First-principles data

According to r2SCAN meta-GGA, Wᵢ migration in ruthenium monosilicide (RuSi) [#221] has a q_Bader(W) at the transition state of -0.02 e, a magnetic moment of W at the transition state of 0 μB, a transition-state relaxation volume of 33.2 Å^3, a shortest W–Si separation in the transition-state geometry of 2.25 Å and a shortest W–Ru separation in the transition-state geometry of 2.27 Å.
According to r2SCAN meta-GGA, W on Al's site in PtAl2 [Fm-3m] has a Bader charge on W of 0.91 e, a local magnetic moment on W of 0 μB, a relaxation volume ΔV_rel of 2.5 Å^3, a shortest W-Pt interatomic distance of 2.54 Å and a shortest W-Al interatomic distance of 2.97 Å.
According to r2SCAN meta-GGA, a W atom (bonded to 2 O at 1.96 to 2.19 Å and 8 W at 2.71 to 3.31 Å; bonded to the added O; in the electrode's outer plane) at interstitial O (1.3 Å outside the electrode's outer plane) in a stack of monoclinic HfO2(010) between W(110) electrodes with 5.6 more O per nm² (remark: one small model of the interface) has a W Bader charge (ground state) of 0.73 e.
According to r2SCAN meta-GGA, W migration by the interstitial mechanism in IrSi [Pnma] (axes b < a < c) has a Q_Bader(W), lowest-energy state of 0.38 e, a μ(W) in the lowest-energy state of 0 μB, a ΔV_rel (ground state) of 24.2 Å^3, a nearest tungsten-silicon separation in the lowest-energy state of 2.33 Å and a nearest tungsten-iridium separation in the lowest-energy state of 2.47 Å.
According to r2SCAN on r2SCAN+rVV10 geometries, a surface W atom (bonded to 10 W, and to C and O of the adsorbate; level with the adsorbate-free surface's top heavy atom; one of 2 alike) beside the adsorbed product of the step Co(C5H5)(CO)* → Co(C5H5)* + CO* (earlier: CoCp(CO)2 dissociates at its bond to CO) on clean W(110) surface (coverage 0.88 per nm²) (remark: the product may have lower forms) has a W Bader charge (ground state) of 0.25 e, a Bader charge on W in the core-hole state, including the charge of the hole of -0.32 e and a max–min spread in initial-state W 4f7/2 chemical shifts among like atoms of 0.08 eV.